Calculated properties

Calculations on Sr$_2$AlO$_3$H in I4mm (at 6 GPa) with HSE12s yield a computed band gap E$_g$ of 5.56 eV.